DFT results

Formula; Symmetry; System; Method; Remark; VBM depth below vacuum [eV]; experimental value
In2AlN3; -; (100) surface slab, ≈10-Å-thick layer with the outermost In substituted by Sb, indices in the ordered crystal's lattice basis; WC; -; 4.90; -
zinc-blende Si0.5Ge0.5; F-43m, no. 216; (110) slab, H-terminated 9.8 Å slab; DFT-PBEsol; -; 4.47; -
scheelite-type NaO4I; -; (001) slab, 5.9 Å slab; SCAN; -; 8.66; -
trigonal InGaAlSb3; P3m1, no. 156; (11-20) slab, 6.6 Å slab; DFT-PBEsol; -; 4.75; -
wurtzite gallium monoarsenide; -; (11-20) slab, 8.0 Å slab; HSE06@PBE; -; 5.53; GaAs (F-43m): ionisation energy = 5.5 eV (photoemission threshold)
monoclinic ordered Sb2Se0.5Te2.5; P2/m, no. 10; isolated sheet, 2 monolayers; HSEsol; -; 5.15; -
BiSbTe3; -; neutral Te vacancy (V_Te) (next to 1 Bi and 2 Sb) in a sheet, 20-atom simulation cell; DFT (LDA); doubtful; 4.85; -
orthorhombic indium monobromide; Cmcm, no. 63; isolated sheet, 3 monolayers; rev-vdW-DF2; -; 4.66; -
monoclinic tungsten sulfide selenide; C2/m, no. 12; isolated sheet, 3 monolayers; DFT (LDA); -; 5.24; -
GaAlP2; Pmc21; (110) surface, 10.0 Å film; PBE+D3; -; 5.46; -
barium hydride chloride; -; (100) surface slab, approx. thickness 9 Å, Pb instead of the outermost Ba; HSE06@PBE; -; 5.43; -
ordered Zr0.5Ti0.5S3; -; isolated sheet; DFT-HSE06; doubtful; 6.28; -
gallium monophosphide; -; (110) slab, 3.8 Å slab; WC; -; 5.63; ionisation energy = 5.98 eV (single crystal, (110) face, 1x1 surface)
orthorhombic KNaTe; Pnma, no. 62; (001) slab, 9.4 Å slab; HSE06@PBE; -; 3.99; -
InAlN2; -; (11-20) film, about 8 Å thick (on the ordered crystal's own axes), with Y for the outermost In; DFT-PBE; -; 3.38; -
rhombohedral CsRbClI; R3m, no. 160; (11-20) slab, 5.1 Å slab; LAK; -; 5.59; -